Computed values

r2SCAN+rVV10 gives Cl₄GdK in P1̄, no. 2 a largest local spin moment inside an integration sphere of 6.95 Bohr magnetons.

r2SCAN gives FeZn₄ in I4/m, no. 87 a largest local spin moment inside an integration sphere of 2.57 Bohr magnetons.

r2SCAN gives Al₂CoCu₂PdTi₂ in P4̄m2, no. 115 a largest local spin moment inside an integration sphere of 1.44 Bohr magnetons.

r2SCAN predicts that La2CoZnC in P4/mmm has a largest local spin moment inside an integration sphere of 1.25 Bohr magnetons.

r2SCAN+U gives F₄FeSn in P1̄, no. 2 a largest local spin moment inside an integration sphere of 3.45 Bohr magnetons.

r2SCAN gives AsCo₂Sc₆ in Immm, no. 71 a largest local spin moment inside an integration sphere of 0.50 Bohr magnetons.

r2SCAN+U predicts that CoLi₄O₆Po in C2, no. 5 has a largest local spin moment inside an integration sphere of 2.62 Bohr magnetons.

r2SCAN predicts that YMn5Ge3 in Cmcm has a largest local spin moment inside an integration sphere of 3.74 Bohr magnetons, a splitting between spin-up and spin-down bands averaged over the top 1 eV of filled states of 0.029 eV, a mean spin splitting ⟨ΔE_s⟩ of the empty bands (lowest 1 eV) of 0.021 eV, a max. current spin polarization P_max of 23 % and an energy of the most stable non-altermagnetic spin configuration with respect to the most stable altermagnetic one of 1.0 meV per magnetic atom.

r2SCAN+rVV10 gives CuO₈S₂ in C2/m, no. 12 a largest local spin moment inside an integration sphere of 0.36 Bohr magnetons.

r2SCAN+U gives As₂CeMnO₈ in I4̄m2, no. 119 a largest local spin moment inside an integration sphere of 4.39 Bohr magnetons.

r2SCAN predicts that LuCr2Si2 in I4/mmm has a largest local spin moment inside an integration sphere of 2.74 Bohr magnetons.

r2SCAN gives Lu5Re2O12 in C2/m a largest local spin moment inside an integration sphere of 0.23 Bohr magnetons.

r2SCAN+U predicts that Sr3LaFe2Ta2O12 in P1 has a largest local spin moment inside an integration sphere of 4.02 Bohr magnetons.

r2SCAN gives CuMnPd₃ in C2/c, no. 15 a largest local spin moment inside an integration sphere of 4.12 Bohr magnetons.

r2SCAN gives Al₇Mn₅Y in Cm, no. 8 a largest local spin moment inside an integration sphere of 3.26 Bohr magnetons.

r2SCAN gives FeMgSn₄ in I4/mcm, no. 140 a largest local spin moment inside an integration sphere of 2.48 Bohr magnetons.

r2SCAN gives Fe₂NbY in P4/mmm, no. 123 a largest local spin moment inside an integration sphere of 2.57 Bohr magnetons.

r2SCAN gives AsCo₂NY in Cmcm, no. 63 a largest local spin moment inside an integration sphere of 1.10 Bohr magnetons, a splitting between spin-up and spin-down bands averaged over the top 1 eV of filled states of 0.052 eV, a mean spin splitting ⟨ΔE_s⟩ of the empty bands (lowest 1 eV) of 0.072 eV, a max. current spin polarization P_max of 8 % and an energy of the most stable non-altermagnetic spin configuration with respect to the most stable altermagnetic one of 3.7 meV per magnetic atom.

r2SCAN gives AlCoIrMg in F4̄3m, no. 216 a largest local spin moment inside an integration sphere of 1.28 Bohr magnetons.

r2SCAN predicts that scheelite CsO₄Ru has a largest local spin moment inside an integration sphere of 0.37 Bohr magnetons.

r2SCAN predicts that Eu₃Ga₄Ni₄ in I4̄3m, no. 217 has a largest local spin moment inside an integration sphere of 6.77 Bohr magnetons.

As measured, MnTe (NiAs type, P63/mmc) has an ordered moment of 5 μB (for Mn). r2SCAN+rVV10 predicts that manganese telluride in P2₁/m, no. 11 has a largest local spin moment inside an integration sphere of 4.26 Bohr magnetons.

r2SCAN+rVV10 predicts that FrGdMnSe3 in Cmcm has a largest local spin moment inside an integration sphere of 6.99 Bohr magnetons and an energy of the most stable non-altermagnetic spin configuration with respect to the most stable altermagnetic one of -15 meV per magnetic atom.

r2SCAN+rVV10 gives Ba₂NpS₆Tl₃ in C2/m, no. 12 a largest local spin moment inside an integration sphere of 2.39 Bohr magnetons.